Simulation summary

| compound | theory | remark | result |
|---|---|---|---|
| film of TaO2(100) [P42/mnm] on HfO2(100) [P42/nmc] | r2SCAN+rVV10 | this method failed a lab check: work of separation | work of separation per unit area 1.52 J/m^2 |
| P212121 KAs(001) on P42/mnm FeF2(110) | r2SCAN+rVV10 | - | work of separation per unit area 0.541 J/m^2; minimum distance across the interface d_min 2.56 Å; interfacial dipole -1.79 eV |
| Fm-3m Ag(110) on R-3m RbLuS2(10-14) | r2SCAN+rVV10 | - | minimum distance across the interface d_min 2.55 Å; interfacial dipole 1.48 eV |
| Fm-3m TiN(100) on R-3c NaNO3(11-20) | r2SCAN+rVV10 with HSE06 band edges | this method failed a lab check: a barrier's change between two metals on one substrate | Schottky barrier Φn 0.703 eV; Schottky barrier Φp 4.43 eV |
| Al0.875Ga0.125P/Al0.9375Ga0.0625As on AlAs0.625P0.375(001) | HSE06 with spin–orbit coupling | - | CBO (Al0.9375Ga0.0625As relative to Al0.875Ga0.125P) 0.313 eV; VBO (Al0.875Ga0.125P relative to Al0.9375Ga0.0625As) -0.425 eV; theoretical bandgap of Al0.875Ga0.125P 1.98 eV; theoretical bandgap of Al0.9375Ga0.0625As 1.87 eV |
| P4/nmm SnO(001) on F-43m CuBr(110) | r2SCAN+rVV10 with HSE06 band edges | - | VBO (SnO relative to CuBr) 0.556 eV; CBO (SnO relative to CuBr) -1.39 eV |
| Fm-3m Pd(111) on P4/nmm LaCuOSe(102), fit 3 | r2SCAN+rVV10 with HSE06 band edges | this method failed a lab check: a barrier's change between two metals on one substrate | Schottky barrier Φn 1.97 eV; Schottky barrier Φp 0.657 eV |
| Bi2Se3O10(100) [C2/c] covered by Ti2AlN(0001) [P63/mmc] | r2SCAN+rVV10 with HSE06 band edges | this method failed a lab check: a barrier's change between two metals on one substrate | Schottky barrier Φn 1.69 eV; Schottky barrier Φp 3.00 eV |